Compound & Symmetry & Case & Functional & Result \\
\hline
Bi$_{2}$CeLi$_{3}$ & C2/m & - & TM & magnetic moment per atom 0.17 μ_B/atom \\
MoNbW & I4mm & (100) slab, 11.1-Å-thick slab & DFT (PBEsol) & density of states within about 0.2 eV of the Fermi energy 0.905 states/eV per atom \\